r2SCAN gives ZnNi<sub>3</sub>La<sub>2</sub> (Fmmm, #69) an elastic constant (C44) of 7.0 GPa, an elastic constant (C55) of 11.4 GPa and an elastic constant (C66) of 12.3 GPa.
r²SCAN+U gives V<sub>4</sub>GaCu<sub>3</sub>O<sub>14</sub> (P1, #1) an electrons per atom (filled shells, Cu 3d) of 9.3, a band centre from the valence band top (filled shells, Cu 3d) of -3.77 eV, an electrons per atom (filled shells, Ga 4s) of 0.4, a band centre from the valence band top (filled shells, Ga 4s) of -8.09 eV, an electrons per atom (filled shells, Ga 4p) of 0.7 and a band centre from the valence band top (filled shells, Ga 4p) of -6.07 eV.
r2SCAN gives Sc4TiRh5 (P4/mmm) a mean interband ε2 from 800 to 2500 nm of 39.
r²SCAN+U gives erbium cobaltate perovskite an elastic constant (C44) of 98.8 GPa, an elastic constant (C55) of 145 GPa and an elastic constant (C66) of 137 GPa.
r2SCAN gives Zn<sub>4</sub>Au<sub>3</sub>MgSr<sub>2</sub> (P-4m2, #115) an elastic constant (C11) of 80.7 GPa, an elastic constant (C12) of 49.1 GPa, an elastic constant (C13) of 56.9 GPa, an elastic constant (C33) of 101 GPa, an elastic constant (C44) of 26.7 GPa and an elastic constant (C66) of 20.6 GPa.
r²SCAN+rVV10 gives C<sub>7</sub>H<sub>7</sub>NO<sub>6</sub>Zn (C2/c, #15) an electron mass (at 4° from c) of 2.7 m_e, an electron mass (at 4° from the normal to the bc plane) of 4.7 m_e and an electron mass (along b) of 5.1 m_e.
r²SCAN shifted to the HSE06 gap gives TiCr<sub>3</sub>GaSe<sub>8</sub> (R3m, #160) a refractive index at long wavelengths of 3.22, an electronic permittivity of 10.4, a refractive index at 589 nm of 3.98, a birefringence at long wavelengths of 0.010, a birefringence at 589 nm of 0.578 and an onset of direct absorption at 1 per μm of 1.18 eV.
r2SCAN predicts that SnInPd<sub>5</sub> (P4/mmm, #123) has a mean Bader charge (Pd) of -0.33 e, a mean Bader charge (In) of 0.85 e and a mean Bader charge (Sn) of 0.78 e.
r2SCAN predicts that Y<sub>2</sub>Pb<sub>2</sub>O<sub>7</sub> (Fd-3m, #227) has an electrons per atom (filled shells, Pb 6s) of 0.9, a band centre from the valence band top (filled shells, Pb 6s) of -7.06 eV, an electrons per atom (filled shells, Pb 6p) of 0.9, a band centre from the valence band top (filled shells, Pb 6p) of -3.52 eV, an electrons per atom (filled shells, Y 4d) of 1.1 and a band centre from the valence band top (filled shells, Y 4d) of -2.46 eV.
r2SCAN gives GaAu<sub>6</sub>AgSr<sub>2</sub> (C2/m, #12) a volume of 23.6 Å³/atom.
r2SCAN gives FePt2Zn (Pmmm) a site moments (Fe) of 3.38 μB and a site moments (Pt) of 0.27 μB.
r²SCAN+rVV10 gives Ac<sub>2</sub>RbI<sub>7</sub> (Cmmm, #65) a nearest neighbours (Ac–I) of 3.23 Å and a nearest neighbours (Rb–I) of 4.32 Å.
r2SCAN gives KPuO<sub>5</sub>P (C2/c, #15) a nearest neighbours (P–O) of 1.55 Å, a nearest neighbours (Pu–O) of 2.07 Å and a nearest neighbours (K–O) of 2.55 Å.
r2SCAN predicts that NiAs-type PtSb has a bulk modulus of 137 GPa.
r²SCAN+rVV10 predicts that Sr<sub>8</sub>GeBi<sub>5</sub> (I-4, #82) has an energy of formation of -0.98 eV/atom.
r²SCAN+U gives Mn<sub>2</sub>Si<sub>2</sub>O<sub>7</sub> (Cmcm, #63) a nearest neighbours (Si–O) of 1.57 Å and a nearest neighbours (Mn–O) of 1.83 Å.
r²SCAN+rVV10 gives Tl3In3SnI8 (R-3m) a calculated least direct gap with spin-orbit coupling of 1.55 eV.
r2SCAN predicts that ZrTiTaNb (F-43m) has an interband ε2 (3 eV) of 17 and an interband ε2 (5 eV) of 13.
HSE06 gives Pt2VSe6 (P21/m) a calculated band gap of 0.00 eV.
r2SCAN predicts that Ti2CrCo (P4/mmm) has a plasma frequency of 4.79 eV, a rms Fermi velocity of 3.78 ×10⁵ m/s, a resistivity times mean free path of 8.99 ×10⁻¹⁶ Ω m², a lowest plasma frequency of 4.63 eV, a highest plasma frequency of 5.10 eV and a resistivity times mean free path along best axis of 8.04 ×10⁻¹⁶ Ω m².
r2SCAN predicts that AgRhYLa (F-43m, #216) (remark: metallic, and in good metals electrons carry most of the heat) has a bulk over shear modulus of 4.98, a longitudinal sound speed of 3.65 km/s, a transverse sound speed of 1.45 km/s, a mean sound speed of 1.65 km/s, a Debye temperature of 171 K and a minimum lattice thermal conductivity of 0.44 W/(m K).
r2SCAN predicts that PuLu<sub>4</sub>N<sub>5</sub> (I4/mmm, #139) has a volume of 13.7 Å³/atom.
r²SCAN+rVV10 predicts that Pu<sub>3</sub>NpK<sub>4</sub>S<sub>8</sub> (R-3m, #166) has a sizes of spin moments (with spin-orbit coupling, Np) of 3.41 μB, a sizes of spin moments (with spin-orbit coupling, Pu) of 4.60 μB and a net spin moment (with spin-orbit coupling) of 18.41 μB per formula unit.
r2SCAN gives Ag<sub>3</sub>MgY<sub>2</sub> (P-3m1, #164) a mean Bader charge (Y) of 1.63 e, a mean Bader charge (Mg) of 1.45 e and a mean Bader charge (Ag) of -1.57 e.